First-principles data

Task: estimate the PBEsol ΔSCF on r2SCAN+rVV10 geometries result for a surface W atom (bonded to 10 W, and to N of the adsorbate; 0.2 Å above the adsorbate-free surface's top heavy atom; one of 3 alike) beside intact adsorbed Zr(NMe2)4 on adsorbate-free W(110) (coverage 0.88 per nm²) (remark: its lab check passed, but had no case like this; at best metastable, as a reacted form is lower).
Answer: W 4f7/2 binding energy (referenced to the Fermi level, calibrated to one measured line) 31.29 eV and W 4f7/2 core-level shift with respect to the substrate line -0.10 eV

Task: estimate the HSE06 ΔSCF on r2SCAN+rVV10 geometries result for a C atom (in a molecule with no bond to the surface; bonded to H, 2 C and Ru; one of 10 alike) of intact adsorbed RuCp2 on hydroxylated α-Al2O3(0001) (15.3 bridging OH/nm²) (coverage 0.73 per nm²) (remark: not checked against measurements).
Answer: core-level C 1s binding-energy shift (relative to C bonded to H, 2 C and Ru in gaseous RuCp2) -0.88 eV

Task: estimate the HSE06 hybrid DFT result for the point defect Pb_Be in wurtzite BeO (#186) (with the pure elements as reservoirs) (remark: not converged with the cell's size; not checked against measurements).
Answer: energy of formation for net charge -4 with the electron chemical potential at the VBM 43.83 eV

Q: What does r2SCAN+rVV10 give for a shorted capacitor of polar (Pca21) Hf0.5Zr0.5O2 (001) between O-ended RuO2(100) electrodes (8 cation planes thick, ordered alloy, rutile RuO2 strained to fit the film, abrupt single-domain model, polarization counted from cubic fluorite, with 1/2 O removed and 1/2 F added for each outermost cation at its top interface, polarized toward the top interface, at the interface that the polarization points toward) (remark: not checked against measurements; an electrode reconstructed; the film reconstructed here)?
A: The N_contacts/A for Hf(film)–Ru(electrode) is 5.0 per nm², the smallest interatomic separation between film-side Hf and electrode-side Ru is 2.66 angstrom, the average Hf(film)–Ru(electrode) contact distance is 3.10 angstrom, the N_contacts/A for Zr(film)–Ru(electrode) is 7.6 per nm², the smallest interatomic separation between film-side Zr and electrode-side Ru is 2.79 angstrom and the average Zr(film)–Ru(electrode) contact distance is 3.26 angstrom.

Q: What does PBE0-D3(BJ) on r2SCAN+rVV10 geometries give for one triplet O2 molecule in amorphous Zr2Al2O7 (remark: not checked against measurements; a learned potential made the glass; the search can miss sites where the gas takes an electron or reacts; for the intact gas, which may also react with the glass; may be too low, as a cell with no path isn't counted; in some cells the gas is partly an ion, which semilocal DFT favours, or some of the gas's spin passes to the glass, or a lower path may be missing)?
A: The median activation energy of permeability for 3 model cells (peak of the lowest-barrier path across the glass, gas-phase reference) is 4.61 eV and the overall diffusion barrier along the optimal minimum-energy path (MEP) through the glass, referenced to the lowest-energy site (3-cell median) is 3.63 eV.

Q: What does LAK on r2SCAN geometries give for a Ga atom (bonded to 4 O; 3.13 Å from the defect) at interstitial H (charge -1; as a hydroxyl; nearest metals Ga at 2.6 Å, Ga at 2.7 Å, Ga at 2.8 Å, Ga at 2.9 Å and Ga at 3.0 Å) in amorphous In-Ga oxide (In:Ga = 1:5) (remark: such values missed their lab check; a learned potential made the glass; metals trap two of the electrons, and in HSE06 such forms are almost never as stable as charge +1; includes a lasting rearrangement of the glass)?
A: The ⁷¹Ga C_Q is 15.3 MHz.

Task: estimate the r2SCAN molecular dynamics result for the recoil ejection of Al from the surface of initially clean Al(111) with 1.2 O atoms added per nm² (kick along the outward normal to the Al atom, which has 9 Al-Al and 1 Al-O bonds to the surface and lies 0.76 Å below the highest atom, 0.83 nm² cell at 0 K) (remark: this method missed its lab check on differences between elements' cohesive energies).
Answer: threshold recoil energy 5.09 eV and threshold recoil energy normalized to the frozen-atom removal energy 1.03

Q: What does ωB97M-V/C-PCM//B3LYP-D4 give for aqueous Al-N scission with HCl as the etching species (AlCl2(H2O)-NHAl(OH)2(H2O) cluster for AlN) (3 further explicit waters, etchant at 1 mol/L, its parts already together, a path on which the metal first binds the new group) (remark: this method missed its lab check; a structure keeps a stray imaginary mode; includes the metal's uptake of water; the metal may hold too few waters; forms with a further bridge, which can be much lower, were left out)?
A: The G(reactant complex) − G(separated reactants) at 25 °C is -49.9 kJ mol⁻¹.

Task: estimate the r2SCAN+rVV10 result for one Ne atom on free-standing monolayer 1H-MoS2 with a vacancy of one Mo and all its six S neighbours (at the transition state for passing through).
Answer: highest harmonic vibrational frequency of the guest (sheet fixed) 141 cm⁻¹ and harmonic vib. freq. of the guest (2nd highest, frozen host) 135 cm⁻¹

Q: What does r2SCAN ΔSCF on r2SCAN+rVV10 geometries give for a surface F atom (bonded to Hf; accepting an H bond from N; 1.7 Å below the adsorbate-free surface's top heavy atom) beside intact adsorbed N2H4 on amorphous HfO2 surface with F at an areal density of 6.7 atoms/nm² (coverage 0.84 per nm²) (remark: its lab check passed, but had no case like this; one small patch, and a learned potential made the glass; the surface is metastable, as it has a lower form; a bond of the surface opens)?
A: The F 1s BE (vs. E_vac of the adsorbate-free surface, one-point calibration to experiment) is 690.80 eV.

Task: estimate the PBE0-D3(BJ)//ωB97X-D3(BJ) result for the abstraction Al(CH3CH(CH3)O)(CH3)2 + NH2 → Al(CH3C(CH3)O)(CH3)2 + NH3 in the gas phase.
Answer: ΔH_rxn at 298 K -67.9 kJ mol⁻¹

Q: What does DFT-LDA give for Ca-substituted polar orthorhombic HfO2 with Ca on 6.25% of cation sites and 3.12% of the O sites vacant to compensate it ((001) film at +2% biaxial strain, one quasi-random Hf30Ca2O62 cell, uniform polarization reversal with the polar and spacer layers swapping roles) (remark: not checked against measurements)?
A: The polarization switching barrier is 41.2 meV per formula unit, the ΔE between final and initial polarization states, E_final − E_initial, with dopants kept on their original sites is 35.2 meV per formula unit and the ½ΔP on switching, c-axis component is 43.0 μC/cm².